DFT results

CH₃O on Ru(101̄5) precovered with 1.8 ethylbenzene molecules per nm², 1.69 nm² cell, PhEt: ethylbenzene; r²SCAN+rVV10//rev-vdW-DF2 (remark: the same calculation in rev-vdW-DF2 missed its lab check on clean surfaces; the clean surface's cell may differ in width); weakening of adsorption relative to the clean surface (positive if weaker) 0.12 eV
Mo(CH2CHCH2)Cp(CO)2 adsorbed on Mo(321) precovered with 6.6 CO per nm², 1.67 nm² cell; rev-vdW-DF2 (remark: this method missed its lab check on clean surfaces; an adsorbate's ring lies on the surface, and has nearly left its metal; an adsorbed state may be short-lived); weakening of adsorption relative to the clean surface (positive if weaker) 1.95 eV